First-principles data

r2SCAN+rVV10 run on trifluoroacetylacetone (enol) adsorbed on bare NiSi(010), in the setting Pnma, whose b is the shortest axis, coverage 0.89 per nm², intact (remark: the thin slab distorts; the surface is metastable, as it has a lower form) finished: adsorbate charge state from Bader charge analysis (net charge, electron gain negative) = -1.73 e, ΔWF on adsorption = -0.37 eV
r2SCAN+rVV10 run on NH2 adsorbed on amorphous Si3N4 with 4.3 NH2 and 4.3 NH per nm², coverage 0.86 per nm², intact (remark: one small patch, and a learned potential made the glass; the surface is metastable, as it has a lower form; a bond of the surface opens) finished: adsorbate charge state from Bader charge analysis (net charge, electron gain negative) = -0.80 e, VL shift upon adsorption = -0.05 eV, absolute Hirshfeld spin moment of the adsorbate = 0.00 μB
rev-vdW-DF2 run on atomic H on N-precovered Mo(110) (8.0 N/nm²), 1.12 nm² cell finished: sum of net atomic Bader charges over the adsorbate = -0.36 e, adsorption-induced work function shift Δφ = 0.02 eV, highest harmonic vibrational frequency of the adsorbate = 1285 1/cm
rev-vdW-DF2 run on H2 on the methylcyclopentadienyl-modified Ir(111) slab (initial MeCp surface density 1.2 per nm²), 1.61 nm² cell finished: sum of net atomic Bader charges over the adsorbate = -0.01 e, adsorption-induced work function shift Δφ = 0.00 eV, highest harmonic vibrational frequency of the adsorbate = 4227 1/cm
rev-vdW-DF2 run on Si(CH3)(OC(CH3)(CHC(CH3)(O))) adsorbed on Cu(111) finished: sum of net atomic Bader charges over the adsorbate = 0.06 e, ΔΦ (after minus before adsorption) at one adsorbate per 0.9 nm² = -1.11 eV, highest harmonic vibrational frequency of the adsorbate = 3070 1/cm
rev-vdW-DF2 run on O atom adsorbed on the Al-terminated RuAl(100) surface finished: sum of net atomic Bader charges over the adsorbate = -1.61 e, ΔΦ (after minus before adsorption) at one adsorbate per 1.07 nm² = 0.47 eV, highest harmonic vibrational frequency of the adsorbate = 524 1/cm
rev-vdW-DF2 run on atomic Cl adsorbed on Si-terminated C54-TiSi2(111) precovered with 17.6 Si per nm², 1.36 nm² cell (remark: the surface itself rearranges; the layer rearranges into a lower form than its reference; the layer has a lower arrangement that the search missed; the search may have missed a lower arrangement of the layer) finished: sum of net atomic Bader charges over the adsorbate = -0.74 e, adsorption-induced work function shift Δφ = 0.22 eV, highest harmonic vibrational frequency of the adsorbate = 320 1/cm
rev-vdW-DF2 run on CH2NCH adsorbed on the Hf/N-terminated HfN(100) surface (remark: the program warned about an electronic state) finished: sum of net atomic Bader charges over the adsorbate = -1.26 e, ΔΦ (after minus before adsorption) at one adsorbate per 1.03 nm² = 0.55 eV, highest harmonic vibrational frequency of the adsorbate = 2949 1/cm
rev-vdW-DF2 run on Ru(10-11) with adsorbed CH3C(O)2CHC(CH2)O finished: sum of net atomic Bader charges over the adsorbate = -1.56 e, ΔΦ (after minus before adsorption) at one adsorbate per 0.93 nm² = -0.53 eV, highest harmonic vibrational frequency of the adsorbate = 3065 1/cm
r2SCAN+rVV10 run on SiH3(NiPr2)* on β-Ga2O3(010) fluorinated with 2.9 on-top and 8.7 bridging F per nm², coverage 0.73 per nm², intact (remark: the surface is metastable, as it has a lower form; at best metastable, as a reacted form is lower in r2SCAN+rVV10) finished: adsorbate charge state from Bader charge analysis (net charge, electron gain negative) = 0.28 e, VL shift upon adsorption = -1.08 eV
rev-vdW-DF2 run on chain-C6 adsorbed on Rh(111), chain-C6: a chain of bare carbon atoms finished: sum of net atomic Bader charges over the adsorbate = -0.96 e, ΔΦ (after minus before adsorption) at one adsorbate per 1.01 nm² = -0.26 eV, highest harmonic vibrational frequency of the adsorbate = 1841 1/cm
rev-vdW-DF2 run on CCCC adsorbed on Si-terminated CoSi2(111) (remark: the surface itself rearranges) finished: sum of net atomic Bader charges over the adsorbate = -4.23 e, ΔΦ (after minus before adsorption) at one adsorbate per 1.12 nm² = -0.30 eV, highest harmonic vibrational frequency of the adsorbate = 1208 1/cm